Crystal  Space group  Theory  Remark  E_f [eV atom⁻¹]
Au2Cu  P4/nmm  PET-MAD-S 1.6 (machine-learned potential)  -  0.00
TaAuAl  P63/mmc  DFT-PBEsol  -  -0.23
Ba2ZnAs2  Ibam  MS1  -  -1.04
CmNi2  Fd-3m  optPBE-vdW  not the ground state  -0.45
HfZrGe2  R-3m  DFT-PBEsol  -  -0.73
Y2CoGe3  Cm  r²SCAN+rVV10  -  -0.66
MgCdZn2Te2Se2  C2  PET-OMAD-S (machine-learned potential)  -  -0.62
MgScCu3Ag  R3m  DFT-PBEsol  -  -0.19
Nb4Mo3Pt  Pmmm  OFR2  -  -0.24
chalcopyrite InGaSb2  -  DFT-PBEsol  -  -0.09
ScTiW4  F-43m  r²SCAN+rVV10  -  0.08
ZnGaAlSO3  P1  SevenNet-0 (machine-learned potential)  -  -1.77